{"formula": "aqueous [AsO(PO4)(OH)]³⁻", "case": "trigonal pyramidal, singlet, ligand bound by 1 phosphoryl O; ligand, in any protonation state: phosphate", "xc": "ωB97M-V/SMD//B3LYP-D4 with 12 explicit outer waters", "total intrinsic atomic orbital charge on the outer waters [e]": -0.96}
{"formula": "the aqueous cleavage of the Ti-O bond of Ti(OH)3-OTi(OH)3 (a cluster model of TiO2) by HF with H3O⁺", "case": "3 further explicit waters, etchant at 1 mol/L, its parts already together, a path on which the metal first binds the new group", "xc": "PBE0-D3(BJ)/SMD//B3LYP-D4", "remark": "this method missed its lab check; the change with temperature is unreliable; rough, as its top isn't a saddle; the metal has fewer neighbors than in many solids, so may react far more easily than its film; the metal may hold too few waters; ωB97M-V's barriers on metals are below measured ones; forms with a further bridge, which can be much lower, were left out", "log10 of the Eyring rate per bond in s⁻¹ (80 °C, 1 mol/L of preassociated etchant)": 4.7}